First-principles data

When NaSbTeSe (space group P2$_{1}$2$_{1}$2$_{1}$, orthorhombic) (gap: HSE06, wavelength: 589, thickness: 500) is calculated with r2SCAN with spin-orbit coupling, by independent particles and with the shift to HSE06's gap, the spread in the absorption edge across light polarizations with SOC is 0.33 eV, the absorption coefficient α at λ = 589 nm (SOC included) is 30.34 per μm, the upper limit of solar power conversion efficiency (PCE) for a 500 nm film with SOC included is 24.9 % and the high-frequency dielectric constant in the independent-particle approximation with spin-orbit coupling is 18.96.